Calculated properties

r2SCAN+rVV10 predicts that Fe2Ni2PdAs4 [P4/mmm] (remark: the magnetic order is undecided) has a magnetic moment per atom of 0.57 μB per atom.
r2SCAN predicts that As4Nb2Sr3 [Pmn2_1, No. 31] has a magnetic moment per atom of 0.00 μB per atom.